monoclinic Al4GaIn2P7 in Cm, neutral In vacancy (site 1 of 2), 28-atom cell, chemical potentials of the pure elements
functional: PBEsol
E_f: 4.24 eV

trigonal AlIn2N6Sc3 in P-3m1, neutral Al antisite on the In site, 36-atom cell, chemical potentials of the pure elements
functional: rSCAN
remark: doubtful: it includes the strain energy of another functional's geometry
E_f: -2.48 eV

hexagonal AlCu3 in P63/mmc, neutral Cu vacancy, 24-atom cell, Al-rich growth conditions
functional: PBEsol
E_f: 0.87 eV

orthorhombic Cu3Ga2Y in Cmmm, neutral Ga vacancy, 36-atom cell, chemical potentials of the pure elements
functional: r²SCAN
E_f: 1.85 eV

tetragonal BiPd9Sn2 in P4/mmm, neutral Sn antisite on the Pd site (site 3 of 4), 24-atom cell, chemical potentials of the pure elements
functional: r²SCAN+SOC
E_f: 1.84 eV

triclinic C4HfNb5 in P-1, neutral native Hf interstitial, 30-atom cell, chemical potentials of the pure elements
functional: r²SCAN+SOC
remark: doubtful: it includes the strain energy of another functional's geometry
E_f: 4.94 eV

rhombohedral Co7Ge3Si3Zr4 in R3m, neutral Zr vacancy (13-fold site), 34-atom cell, chemical potentials of the pure elements
functional: PET-OMat-S (machine-learned potential)
E_f: 3.56 eV

tetragonal Au5Ca4In in P4/mmm, neutral Au antisite on the Ca site (14-fold site), 40-atom cell, chemical potentials of the pure elements
functional: HSE06
remark: doubtful: it includes the strain energy of another functional's geometry
E_f: 1.32 eV

monoclinic InN3ScY in C2, neutral Sc antisite on the Y site (site 2 of 2), 48-atom cell, chemical potentials of the pure elements
functional: HSE06
remark: doubtful: it includes the strain energy of another functional's geometry
E_f: -0.35 eV

orthorhombic Cs2Ni3S4 in Fmmm, neutral S antisite on the Ni site (site 2 of 2), 36-atom cell, chemical potentials of the pure elements
functional: HSE06
E_f: 2.95 eV

monoclinic Si3Sn in Pm, neutral Si vacancy (site 9 of 9), 24-atom cell, Si-rich growth conditions
functional: GAM
remark: doubtful: it includes the strain energy of another functional's geometry
E_f: 0.45 eV

monoclinic AlAsIn5P5 in Cm, neutral O in an interstitial position, 36-atom cell, chemical potentials of the pure elements
functional: r²SCAN
E_f: -2.41 eV

monoclinic Al2GeMg3O8 in Cm, neutral O vacancy (site 3 of 8), 28-atom cell, chemical potentials of the pure elements
functional: PBEsol
E_f: 3.57 eV

rhombohedral Ga2MgPd4Sc in R-3m, neutral Sc vacancy, 32-atom cell, chemical potentials of the pure elements
functional: r²SCAN+D3(BJ)-ATM
E_f: 2.71 eV

trigonal AlN3ScY in P3m1, neutral Y vacancy (site 2 of 2), 48-atom cell, chemical potentials of the pure elements
functional: LDA
remark: doubtful: it includes the strain energy of another functional's geometry
E_f: 8.57 eV

monoclinic As2Mo3P6W in Cm, neutral Mo antisite on the P site (site 3 of 6), 36-atom cell, chemical potentials of the pure elements
functional: r²SCAN
E_f: 2.75 eV

La3In3Ga in P-1, neutral N interstitial, 28-atom cell, from the pure elements
functional: LDA
remark: doubtful: it includes the strain energy of another functional's geometry
E_f: -2.19 eV

MgVRu2 in P4/mmm, neutral Ru vacancy, 32-atom cell, from the pure elements
functional: PET-OMat-S (machine-learned potential)
E_f: 1.55 eV

hexagonal NSn3Zr5 in P63/mcm, neutral native Zr interstitial, 36-atom cell, chemical potentials of the pure elements
functional: r²SCAN
E_f: 5.21 eV

monoclinic Cd5Mg3S6Se2 in Cm, neutral Mg vacancy (next to 3 S and 1 Se), 32-atom cell, chemical potentials of the pure elements
functional: r²SCAN
E_f: 6.14 eV

tetragonal Cd2InNaS4 in I-42m, neutral Na antisite on the In site, 32-atom cell, chemical potentials of the pure elements
functional: r²SCAN
E_f: 3.12 eV

tetragonal Hf3Ir12Sc in P4/mmm, neutral H in an interstitial position, 32-atom cell, chemical potentials of the pure elements
functional: r²SCAN
E_f: -0.08 eV

monoclinic Al2N6Sc3Y in P2/m, neutral Y antisite on the Sc site (site 2 of 2), 24-atom cell, chemical potentials of the pure elements
functional: PET-OMat-S (machine-learned potential)
E_f: 0.57 eV

rhombohedral Ca3O6Ta in R-3, neutral O vacancy (site 2 of 2), 40-atom cell, chemical potentials of the pure elements
functional: HSE06
remark: doubtful: it includes the strain energy of another functional's geometry
E_f: -2.53 eV

K3ZrTa2O9 in P-3m1, neutral O vacancy (next to 2 Ta), 30-atom cell, from the pure elements
functional: r²SCAN
E_f: 0.18 eV

triclinic GeHf3 in P1, neutral Hf vacancy (next to 4 Ge), 32-atom cell, Hf-rich growth conditions
functional: HSE06
remark: doubtful: it includes the strain energy of another functional's geometry
E_f: 3.29 eV

tetragonal BaIn6Zn in P4/mmm, neutral In vacancy (next to 3 In and 2 Zn), 32-atom cell, chemical potentials of the pure elements
functional: AM05
remark: doubtful: it includes the strain energy of another functional's geometry
E_f: 0.69 eV

rhombohedral AlInO2 in R-3m, neutral native O interstitial, 28-atom cell, chemical potentials of the pure elements
functional: LAK
remark: doubtful: it includes the strain energy of another functional's geometry
E_f: 0.00 eV

monoclinic CuI6Zr in C2, neutral I vacancy (next to 1 Zr), 32-atom cell, chemical potentials of the pure elements
functional: r²SCAN+rVV10
remark: doubtful: it includes the strain energy of another functional's geometry
E_f: 0.98 eV

tetragonal Al3AsSb2 in I-4m2, neutral Sb vacancy, 54-atom cell, chemical potentials of the pure elements
functional: PBEsol
remark: doubtful
E_f: 3.08 eV

trigonal AuInNiSn in P3m1, neutral Sn vacancy (site 2 of 3), 36-atom cell, chemical potentials of the pure elements
functional: PBEsol
remark: doubtful
E_f: 2.27 eV

BaMg2LaCo in P4/mmm, neutral La vacancy, 30-atom cell, from the pure elements
functional: PET-OMat-S (machine-learned potential)
E_f: 1.75 eV